DFT results

According to hybrid DFT (HSE06), nitrogen on the gallium site in GaN (spin state with total moment 0 μB for defect charge +2 and 1 μB for defect charge +1, metastable form of the defect at charge +1) has a (+/2+) charge transition level above the VBM of 1.03 eV and a (+/2+) charge transition level below the CBM of 2.19 eV. According to r2SCAN + Boltzmann transport with a constant mean free path, rock-salt ScP (r2SCAN lattice parameters and atomic positions) (remark: this method missed its lab check; the mean Hall coefficient's sign depends on the scattering that is assumed; the bands' parts of the mean Hall coefficient nearly cancel, so unequal scattering could change even its sign) has a low-field ordinary Hall constant at 295 K (positive if hole-like) of -5.60 ×10⁻¹⁰ m³/C. According to rev-vdW-DF2//r2SCAN+rVV10, the reaction O-H* + MoO2Cl2 → O-MoO2Cl* + HCl at a full inhibitor layer of ethanol (bound by EtOH + OH* → C2H5O* + H2O; 3.4 per nm²), less one molecule per cell, on amorphous SiO2 surface with an OH density of 4.1 nm⁻² (cell footprint 1.45 nm²) (remark: not checked against measurements; one patch of a glass that a learned potential made; the slab has a lower form) has a transition-state energy relative to the separated reactants of 0.12 eV, an activation energy E_a referenced to the adsorbed state of 0.67 eV, a ΔE_r for forming the adsorbed products from the non-interacting reactants of -0.39 eV and a ΔE_r for non-interacting reactants going to non-interacting products of 0.00 eV. At the DFT (PBEsol) level, perovskite-phase LaScO3 ((111) film at 0% biaxial strain, space group Pnma, pseudocubic axes a ≤ b ≤ c, single domain at 0 K and fixed strain) (remark: not checked against measurements; functionals give different space groups) shows an out-of-plane dielectric constant between fields of ±1 MV/cm of 31.4, a P_ind normal to the film (E = 1 MV/cm) of 2.69 μC/cm2 and an ESD (1 MV/cm, field normal to film) of 1.35 J/cm³. According to DFT (r2SCAN), a vacancy on the indium sublattice next to a hydrogen interstitial in InP (charge -2, C3v symmetry, atom: the defect's H, with 1 P as neighbours) has a largest principal self-force constant with all other atoms frozen of 20.0 eV/Å², a self-force constant along the middle principal axis with the rest of the lattice frozen of 1.24 eV/Å², a smallest eigenvalue of the on-site force-constant matrix with all other atoms held fixed of 1.23 eV/Å² and a harmonic zero-point energy difference (H minus D) of 62 meV. According to DFT (r2SCAN), carbon incorporated on the oxygen sublattice next to fluorine incorporated on the oxygen sublattice in orthorhombic HfO2 (Pca2_1, No. 29) (minimum-energy configuration at every charge state) (remark: not checked against measurements) has a ΔV_rel (q = -3, E_F = E_V) of 12.8 Å3 and a relaxation volume for q = -3, E_F at the CBM of 7.5 Å3. According to hybrid DFT (HSE06), near-interfacial V_O defect with one F atom added, a-HfO2 on a-In2O3 (d_int = 1.0 Å (in a-HfO2, from interface #1)) (remark: one site in one model; shallow levels aren't counted) has an only stable charge state within the gap of amorphous In2O3 of 1 e. According to DFT (r2SCAN), a free-standing [110] NW (diameter 1.65 nm) of tetragonal MoSi2 (I4/mmm, No. 139) (wire stoichiometry Mo24Si48, 72 atoms in the 1D unit cell) (remark: not checked against measurements) has a formation energy per atom relative to the parent bulk crystal at 0 K of 0.497 eV atom⁻¹ and an excess energy normalized by the nominal surface area at 0 K of 2.45 J m⁻². According to HISS, an iron interstitial in zinc-blende Si0.5Ge0.5 (ordered alloy, total magnetic moment 3 μB for q = +1 and 2 μB for q = 0) (remark: this method missed its lab check) has a (0/+) charge transition level above the VBM of 1.11 eV and a (0/+) charge transition level below the CBM of 0.24 eV. At the r2SCAN+rVV10 level, orthorhombic antipolar Hf0.5Zr0.5O2 (space group No. 61, Pbca) containing lanthanum on 3.12% and tantalum on 3.12% of its cation sites (zero pressure, one Hf15Zr15LaTaO64 SQS) shows a mean q_B(La) of 2.15 e, a mean q_B(Hf) of 2.73 e, a mean q_B(Zr) of 2.69 e, a mean q_B(Ta) of 3.04 e and a mean q_B(O) of -1.35 e. At the r2SCAN+rVV10 level, the etch step F(g) → F (on its neighbour Si), with the surface's Si-Si parted (the first reaction of F• near the Si-Si back bond of (*Si)2SiCl2; once the site has reacted with 1 Cl2) on Si(111) with one Cl on each top Si atom (simulation cell with a 1.15 nm² cross-section parallel to the surface) (remark: an adsorbed atom starts beneath the surface; includes the strain of a crowded layer; its electronic state is in doubt; the etchant has already bound at the start; the saddle may be that of another motion) shows a r(Si-F) at the TS, bond formed of 1.89 Å and a lower bound on the magnitude of the transition-state imaginary frequency of 131 cm⁻¹. At the r2SCAN+rVV10//rev-vdW-DF2 level, *C2H4 → *CH2CH + *H on the Co/Si-terminated CoSi(100) facet (remark: not checked against measurements; the slab's lower magnetic state isn't used) shows a reaction energy for separately adsorbed reactants and products of 0.09 eV. According to rev-vdW-DF2//r2SCAN+rVV10, a neutral Be atom on Al's site in clean (10-10) surface of AlN (cell cross-section 1.23 nm² parallel to the surface) (remark: r2SCAN+rVV10 missed its lab check; a carrier lies partly on the slab's underside; includes a rearrangement of the surface; may include the trapping of the dopant's carrier) has an E_seg (layer 6 → layer 2), negative if favorable of -0.35 eV and an energy of the atom in the fourth layer relative to the sixth layer of -0.09 eV. At the DFT (r2SCAN) level, an H on metal at an O vacancy holding two H (charge +2) in melt-quenched amorphous InGaZnO4 (quench rate 270 K/ps) (remark: such values missed their lab check, which had only other elements; a learned potential made the glass; some sites include a lasting rearrangement of the glass) shows a mean abs(C_Q) for ²H over 8 sites of 0.071 MHz, a minimum magnitude of the ²H quadrupolar coupling constant C_Q over 8 sites of 0.053 MHz, a maximum magnitude of the ²H quadrupolar coupling constant C_Q over 8 sites of 0.086 MHz and a 1σ scatter of absolute ²H C_Q values over 8 sites of 0.011 MHz. At the r2SCAN+rVV10 level, initially clean bixbyite Y2O3(111) after adsorption of 3.1 HCl/nm² (simulation cell with a 1.94 nm² cross-section parallel to the surface) (remark: a rebuilt layer, which a real surface needn't reach; from a provisional projection) shows an average Y-O back-bond ICOHP before surface modification (bonds that stay intact, surface Y that receives 1 added Cl) of -3.85 eV and a mean ICOHP of remaining yttrium–oxygen back bonds after the modification at surface Y attached to 1 added Cl of -3.44 eV. At the ωB97M-V//ωB97X-D3(BJ) level, the gas-phase dissociation SiH2(NEt2)⁺ → SiH2⁺ + NEt2 (remark: not checked against measurements) shows a ΔE_diss(0 K) of 5.81 eV.